DFT results

According to r²SCAN on r²SCAN+rVV10 geometries, a t-HfO$_2$ (101) slab in vacuum (P42/nmc, 5 cation layers) (indexed on a 3.6 × 3.6 × 5.2 Å cell, with 1 H2O taken up on each face per 45 Å² cell) (remark: not checked against measurements) has an energy with respect to the bulk monoclinic (P21/c) phase and isolated H$_2$O at 0 K of 337.1 meV per cation and a polymorph energy of the bulk from which the slab was cut, measured from the monoclinic (P21/c) bulk of 147.5 meV per cation.
According to PBEsol on r²SCAN+rVV10 geometries, a free-standing (010) film of 8 cation layers cut from polar orthorhombic (Pca21) Hf0.5Zr0.5O2 (polar axis c, Hf and Zr in alternate planes, with 2 H2O taken up on each face per 27 Å² cell) (remark: not checked against measurements) has an energy with respect to the bulk monoclinic (P21/c) phase and isolated H$_2$O at 0 K of 25.3 meV per cation and a polymorph energy of the bulk from which the slab was cut, measured from the monoclinic (P21/c) bulk of 55.2 meV per cation.
At the r²SCAN+rVV10 level, an m-ZrO$_2$ (-111) slab in vacuum (P21/c, 5 cation layers) (with 2 H2O taken up on each face per 44 Å² cell) (remark: not checked against measurements) shows an energy with respect to the bulk monoclinic (P21/c) phase and isolated H$_2$O at 0 K of 89.6 meV per cation.